First-principles data

* clean Co(0001) surface, O atom (in MoO2; bonded to Mo) of the adsorbed product of the step MoO2Cl* → MoO2* + Cl* (earlier: MoO2Cl2 dissociates at its bond to Cl), 1.19 nm⁻² coverage: r2SCAN ΔSCF on r2SCAN+rVV10 geometries (remark: not checked against measurements; the product may have lower forms) core-level O 1s binding-energy shift (relative to O bonded to Mo in gaseous MoO2Cl2, after adding the adsorbate-free surface's work function) -4.05 eV, initial-state part of the O 1s shift (relative to O bonded to Mo in gaseous MoO2Cl2, after adding the adsorbate-free surface's work function) -1.13 eV, final-state (screening) part of the O 1s shift (relative to O bonded to Mo in gaseous MoO2Cl2, after adding the adsorbate-free surface's work function) -2.92 eV
* product complex of the gas-phase protolysis Cu(iPr-amd) + HCOOH → Cu(HCOO) + HiPr-amd, singlet; HiPr-amd: N,N'-diisopropylacetamidine, iPr-amd: N,N'-diisopropylacetamidinate: PW6B95-D3(BJ)//ωB97X-D3(BJ) (remark: not checked against measurements) enthalpy at 298 K relative to the separated reactants -233.5 kJ/mol
* dicobalt hexacarbonyl tert-butylacetylene adsorbed on bare Ir(111), molecular adsorption, coverage 0.63 nm⁻²: vdW-DF2 (remark: at best metastable, as a reacted form is lower in r2SCAN+rVV10) shortest bond from adsorbate C to surface Ir 2.11 Å
* a-In–Ga–Zn–O with cation ratio In:Ga:Zn = 1:1:4, O atom (bonded to 2 Ga and 1 Zn; 2.77 Å from the defect) at an O vacancy (charge +2; the missing O was bonded to 1 Ga and 3 Zn; nearest metals Zn at 2.2 Å, Zn at 2.4 Å, Ga at 2.4 Å, Zn at 2.6 Å and Ga at 3.1 Å): r²SCAN (remark: not checked against measurements; a learned potential made the glass; without the cell's charged background, about 0.2 eV higher per unit of positive charge; with the core hole its sign may differ) initial-state O 1s binding-energy shift (relative to its element's mean in the defect-free film) 0.09 eV, initial-state O 1s binding-energy shift (relative to the same atom without the defect) 0.07 eV
* gas-phase reaction Al(CH3CH(CH3)O)(CH3)2 + SiH(OSiH3)3 → Al(Si(OSiH3)3)(CH3CH(CH3)O)(CH3) + CH4, second reactant: a molecular model of a hydride; surface modeled: silica: PBE0-D3(BJ)//ωB97X-D3(BJ) (remark: not checked against measurements) reaction enthalpy at 298 K -4.1 kJ/mol
* H2F3⁻-induced splitting of SiF3-OSiH3 (SiO2 model cluster) at its Si–O bond under aqueous conditions, associative pathway, 3 additional explicit waters, etchant concentration 1 mol/L: ωB97M-V/C-PCM//B3LYP-D4 (remark: this method missed its lab check) Gibbs energy of the reactant complex relative to the separated reactants (25 °C) 33.4 kJ/mol, Gibbs energy of the first transition state relative to the separated reactants (Si-F forms, 25 °C) 34.3 kJ/mol, Gibbs energy of the first intermediate relative to the separated reactants (adduct, 25 °C) -11.7 kJ/mol, Gibbs energy of the second transition state relative to the separated reactants (Si-F forms and 3 H transfers, 25 °C) 12.0 kJ/mol, Gibbs energy of the second intermediate relative to the separated reactants (adduct, 25 °C) -19.2 kJ/mol, Gibbs energy of the third intermediate relative to the separated reactants (adduct, 25 °C) -19.3 kJ/mol
* reaction RuH(CO)4⁺(g) → Ru(CO)4⁺(g) + H(g): ωB97M-V//ωB97X-D3(BJ) (remark: not checked against measurements) dissociation energy at 0 K 2.80 eV
* amorphous InGaZnO4 generated with a cooling rate of 270 K/ps, In atom (with a share of the trapped electrons; neighbours O at 2.07, 2.19, 2.19, 2.23 and 2.41 Å; nearest metal In at 2.84 Å; 3.82 Å from the defect) at an O vacancy holding one H (charge -1; as H on metal; the missing O was bonded to 2 In and 1 Zn; nearest metals In at 1.9 Å, In at 2.0 Å, In at 2.6 Å, Ga at 3.2 Å and Ga at 3.3 Å): r²SCAN (remark: a learned potential made the glass; metals trap two of the electrons, and in HSE06 such forms are almost never as stable as charge +1; includes a lasting rearrangement of the glass) gain of s electrons in the atom's sphere (relative to the same atom without the defect) 0.05
* thermal ALD of WSi2 on Si-terminated tetragonal WSi2(112) using W(C6H6)2 and then SiH3N(CH3)2, doses: 10 Pa for 2 s then 100 Pa for 10 s, with 5 s purges: a mean-field microkinetic model on r2SCAN+rVV10//rev-vdW-DF2 (worse than guessing on published processes) (remark: this model missed its lab check; the model has no sink for the precursor's carbon, so any that stays limits growth; saturation is unsure, as dense layers rebuild the surface; no growth of WSi2, with solid SiC favoured; that may be false, as this functional puts deposition too far uphill) net Si growth per cycle (300 °C) 0.00 atoms/nm², net W growth per cycle (300 °C) 0.00 atoms/nm², net Si growth per cycle (400 °C) 0.00 atoms/nm², net W growth per cycle (400 °C) 0.00 atoms/nm²
* polar orthorhombic (Pca21) HfO2 with In on 6.25% of the cation sites and Ta on 6.25% of the cation sites, stress-free, one quasi-random Hf28In2Ta2O64 cell, uniform polarization reversal with the polar and spacer layers swapping roles: r2SCAN+rVV10 (remark: this method missed its lab check; real films switch at far lower fields) intrinsic coercive field from the path's steepest slope (forward) 14.8 MV/cm, intrinsic coercive field from the path's steepest slope (backward) 14.8 MV/cm
* 3C-silicon carbide, H-on-C substitution, 1×10²⁰ cm⁻³ neutral defects, each with 1 unpaired electron and hydrogen relaxed off-center: HSE06 (partly with r2SCAN force constants) + T-matrix and Boltzmann transport (remark: the same calculation in r2SCAN missed its lab check; leaves out scattering by the defect's spin or reorientation; may not be converged in the phonon mesh; from a small supercell, whose images affect the defect strongly) lattice thermal conductivity at 200 K 245 W/(m K), lattice thermal conductivity at 400 K 151 W/(m K), lattice thermal conductivity at 600 K 112 W/(m K)
* a-In-Ga-O (cation ratio In:Ga = 3:1), O atom (bonded to 3 In at 2.03 to 2.10 Å), quenched structure 4, no defects: r²SCAN (remark: such values missed their lab check; a learned potential made the glass) quadrupole coupling C_Q of ¹⁷O 5.32 MHz, field-gradient asymmetry η 0.20